{"compound": "gaseous GeF2⁺", "system": "doublet, cation of: difluorogermylene", "method": "ωB97X-D3(BJ)", "Ge-F distance (center to ligand) [Å]": 1.679, "F-Ge-F angle [degrees]": 117}
{"compound": "gaseous GeF(dmamp)", "system": "name: (1-dimethylamino-2-methyl-2-propoxo)fluorogermanium", "method": "ωB97X-D3(BJ)", "Ge-F distance [Å]": 1.812, "Ge-O distance [Å]": 1.817, "Ge-N distance [Å]": 2.170, "F-Ge-N angle [degrees]": 86, "F-Ge-O angle [degrees]": 99, "N-Ge-O angle [degrees]": 81}
{"compound": "gaseous GeF(NH2)2⁺", "system": "singlet, cation of: diamidofluorogermanium", "method": "ωB97X-D3(BJ)", "Ge-F distance [Å]": 1.681, "Ge-N distance (center to ligand) [Å]": 1.727, "F-Ge-N angle [degrees]": 115, "N-Ge-N angle [degrees]": 130}
{"compound": "intermediate in the aqueous cleavage of the Ge-F bond of [GeF4-F]⁻ by OH⁻", "system": "3 further explicit waters, etchant at 1 mol/L, associative path; at this point: adduct", "method": "B3LYP-D4/C-PCM", "remark": "continuum solvation is poor at so high a charge", "Ge-F distance (bond to the leaving group) [Å]": 1.863, "Ge-O distance (new bond) [Å]": 1.858, "angle between the new bond and the bond to the leaving group [degrees]": 91}